interstitial H near the interface of SiO2 on relaxed Si0.75Ge0.25(001), 8.6 Å from interface 1 inside Si0.75Ge0.25, charge-dependent bonding: 2 Si at +1, 1 Si at -1 | TASK (remark: one site in one model; its depth differs with its charge; the same calculation in HSE06 missed its lab check) | Fermi level position above the Si0.75Ge0.25 VBM where the stable charge state changes between +1 and -1: 0.38 eV
substitutional S on the Si site near the interface in the HfO2/SiO2/Si0.75Ge0.25(001) stack, Si0.75Ge0.25 strained to Si, 2.5 Å beneath interface 1 in Si0.75Ge0.25, upper (001) Si0.75Ge0.25–SiO2 interface | HSE06 (remark: one site in one model; includes a wider rearrangement of the stack; this method missed its lab check) | Fermi level position above the Si0.75Ge0.25 VBM where the stable charge state changes between +2 and +1: 0.03 eV | Fermi level position above the Si0.75Ge0.25 VBM where the stable charge state changes between +1 and 0: 0.63 eV